{"formula": "Si–O bond cleavage in SiF3-OSn(OH)3 (tin silicate cluster model) by HF2⁻ in aqueous solution", "case": "plus 3 explicit H2O, etchant conc. 1 M, proceeding associatively", "xc": "ωB97M-V/SMD//B3LYP-D4", "remark": "this method missed its lab check; the change with temperature is unreliable; another path, with a much lower barrier, may be taken instead; the metal has fewer neighbors than in many solids, so may react far more easily than its film; the metal may hold too few waters; forms with a further bridge, which can be much lower, were left out", "Gibbs energy barrier at 80 °C (largest rise from the reactants or any minimum reached first) [kJ/mol]": 28.3, "log10 of the Eyring rate per bond in s⁻¹ (80 °C, 1 mol/L of etchant)": 8.7}
{"formula": "aqueous oxidation of the Si-Ge bond of Si(OH)2-Ge on an edge of a ten-atom cage cut from silicon and capped with H, as on a (100) face, with Si elsewhere (a cluster model of SiGe) by HO2⁻", "case": "1 M etchant, +3 explicit H2O, multi-step oxidation", "xc": "ωB97M-V/SMD//B3LYP-D4", "remark": "this method missed its lab check; the change with temperature is unreliable; ωB97M-V's barriers for Ge and SiGe are far above those from measured etch rates", "Gibbs energy barrier at 80 °C (largest rise from the reactants or any minimum reached first) [kJ/mol]": 40.8, "log10 of the Eyring rate per bond in s⁻¹ (80 °C, 1 mol/L of etchant)": 6.8}
{"formula": "the aqueous cleavage of the Ge-Ge bond of Ge(GeH3)3-GeH3 (a cluster model of germanium) by F⁻ with NH4⁺", "case": "3 further explicit waters, etchant at 1 mol/L, its parts already together, direct path with no adduct", "xc": "ωB97M-V/SMD//B3LYP-D4", "remark": "this method missed its lab check; the change with temperature is unreliable; ωB97M-V's barriers for Ge and SiGe are far above those from measured etch rates", "Gibbs energy barrier at 80 °C (largest rise from the reactants or any minimum reached first) [kJ/mol]": 177.6, "log10 of the Eyring rate per bond in s⁻¹ (80 °C, 1 mol/L of preassociated etchant)": -13.4}
{"formula": "Ti-N bond-breaking reaction in wet etching of an oxidized titanium nitride surface (modeled as the cluster Ti(OH)3-NHTi(OH)3) by aqueous NH3", "case": "3 additional explicit waters, etchant concentration 1 mol/L, via initial coordination of the entering group to the metal", "xc": "ωB97M-V/SMD//B3LYP-D4", "remark": "this method missed its lab check; the change with temperature is unreliable; the metal has fewer neighbors than in many solids, so may react far more easily than its film; the metal may hold too few waters; ωB97M-V's barriers on metals are below measured ones; forms with a further bridge, which can be much lower, were left out", "Gibbs energy barrier at 80 °C (largest rise from the reactants or any minimum reached first) [kJ/mol]": 24.9, "log10 of the Eyring rate per bond in s⁻¹ (80 °C, 1 mol/L of etchant)": 9.2}